Simulation summary

Task: estimate the HSE06 result for Ru2Co2NiAl5 (R-3m).
Answer: calculated Eg 0.00 eV